At the GGA-PBEsol level, interstitial B in Hf2Al4C5 [R-3m] shows a binding energy of an extra boron atom to the host lattice of 1.02 eV, an effective volume of one added boron atom of 0.2 Å³ and a change in the cell's net magnetic moment due to a single boron interstitial of 0.00 Bohr magnetons. According to r²SCAN, the boron interstitial in Mo₃Pd₁₃ [Amm2, No. 38] has a binding energy of an extra boron atom to the host lattice of 0.31 eV, an effective volume of one added boron atom of 9.5 Å³ and a change in the cell's net magnetic moment due to a single boron interstitial of 0.00 Bohr magnetons. According to r²SCAN, a boron interstitial in Ni₉GaB₈ [Cmcm, No. 63] has a binding energy of an extra boron atom to the host lattice of -1.61 eV, an effective volume of one added boron atom of 7.1 Å³ and a change in the cell's net magnetic moment due to a single boron interstitial of 0.00 Bohr magnetons. According to r²SCAN, the boron interstitial in Ca₂NiPtP₂ [Pmc2₁, No. 26] has a binding energy of an extra boron atom to the host lattice of -1.60 eV, an effective volume of one added boron atom of 19.2 Å³ and a change in the cell's net magnetic moment due to a single boron interstitial of 0.00 Bohr magnetons.